formula  space group  system  lab value  method  remark  result
triclinic ScAsS4  P-1  -  -  vdW-DF2  -  cell volume per atom 25 Å³ per atom
GdScO3  P21/m  (001) surface, 12.0 Å film  -  DFT-PBEsol  -  total magnetic moment per atom 1.4 Bohr magnetons per atom
hexagonal TiRh3  P6_3/mmc  -  -  optB88-vdW  -  electronic DOS in a window of about ±0.4 eV centered on the Fermi energy 0.870 states/eV per atom
orthorhombic KRb3Cd2Cl4Br4  Amm2  -  -  vdW-DF-cx  doubtful: it includes the strain energy of another functional's geometry  E_f -1.8 eV atom⁻¹
GaAlSeS  P3m1  -  -  HSE06+D3  -  cell volume per atom 24 Å³ per atom
Sb4Se3Te3  -  neutral Te vacancy (site 1 of 3) in a sheet, 20-atom cell, from the pure elements  -  DFT-r2SCAN  -  ΔE_f 1.4 eV
rhombohedral Ag2CuAl2  R3m  -  -  EAM (force field)  -  cell volume per atom 16 Å³ per atom
trigonal Sr2CN2F2  P-3m1  -  -  DFT-r2SCAN  -  CBM effective mass 0.61 mₑ
Ga3Al5As8  Pmm2  neutral As vacancy (site 5 of 6), 64-atom cell  -  vdW-DF2  -  calculated largest eigenvalue gap in the neighborhood of the Fermi level 0.738 eV; calculated energy gap between occupied and unoccupied states 0.000 eV
hexagonal SrPt4B  P6/mmm  point defect Pd_Pt (6-fold site), 1 out of 24  -  r²SCAN+SOC  -  electronic DOS in a window of about ±0.4 eV centered on the Fermi energy 0.478 states/eV per atom
orthorhombic Sr2CdO3(100) slab  Immm  10.6 Å thick film  -  DFT-PBEsol  -  ionization potential 3.6 eV
YbIr2  Fd-3m  neutral Ir-on-Yb antisite, 24-atom cell  -  DFT-r2SCAN  -  electronic DOS in a window of about ±0.4 eV centered on the Fermi energy 0.924 states/eV per atom
rhombohedral Mn2Ni3Ge  R-3m  point defect Ni_Ge⁰, 24-atom simulation cell  -  DFT-PBEsol  -  electronic DOS in a window of about ±0.4 eV centered on the Fermi energy 0.761 states/eV per atom; spin polarization near the Fermi level -20.67 %; total spin moment per cell 33.95 μ_B; largest local magnetic moment (spin contribution) 3.619 μ_B
trigonal Ba3OS2  P-3m1  -  -  PBEsol+D3(BJ)  -  calculated largest eigenvalue gap in the neighborhood of the Fermi level 2.008 eV; calculated energy gap between occupied and unoccupied states 2.008 eV
hexagonal ZrS2  P6_3mc  -  ZrS2 (phase not stated): band gap = 1.68 eV (single crystal, 298 K, indirect, E perpendicular to c, optical transmission)  rVV10  -  calculated largest eigenvalue gap in the neighborhood of the Fermi level 0.916 eV; calculated energy gap between occupied and unoccupied states 0.916 eV
AgBi3O4Br2  Amm2  -  -  DFT-r2SCAN  -  calculated largest eigenvalue gap in the neighborhood of the Fermi level 2.177 eV; calculated energy gap between occupied and unoccupied states 2.177 eV
tetragonal Ag12GaSn3  P4/mmm  point defect V_Ag⁰ (site 1 of 5), 32-atom simulation cell  -  DFT-r2SCAN  -  electronic DOS in a window of about ±0.4 eV centered on the Fermi energy 0.307 states/eV per atom
alpha-TeVO4  P21/c  (001) surface, 18.1 Å film  -  DFT-PBEsol  -  largest local magnetic moment (spin contribution) 0.995 μ_B
tetragonal NbZn  P4/nmm  -  -  optB88-vdW  -  electronic DOS in a window of about ±0.4 eV centered on the Fermi energy 0.843 states/eV per atom
Rh2Al5  P63/mmc  Zn substituting for Al (next to 8 Al and 4 Rh), 1 in 20  -  SevenNet-0 (machine-learned potential)  -  substitution energy E_sub 0.4 eV
monoclinic Bi2Sb4SeTe8  Cm  -  -  PET-OMat-S+D3(BJ) (machine-learned potential)  -  B_0 33 GPa
tetragonal Ti4Ru5Al(101) slab  P4/mmm  6.0 Å thick film  -  DFT-HSE06  doubtful: it includes the strain energy of another functional's geometry  surface formation energy 3.2 J/m^2
orthorhombic In2CrTeO8  Cmmm  point defect F_O (next to 1 Cr), 1 out of 16  -  DFT-r2SCAN  -  a 6.640 angstrom; cell length b 6.835 angstrom; cell length c 6.257 angstrom; average nearest-neighbor distance at the doped site 2.013 angstrom; ΔV_atom/V_atom 0.905 %
monoclinic ScPb2BiO6  P2_1/c  point defect V_Bi⁰, 40-atom simulation cell  -  DFT-PBEsol  -  mean radial displacement of the defect's first coordination shell (positive outward) 0.169 angstrom; largest displacement magnitude among host-lattice atoms 1.183 angstrom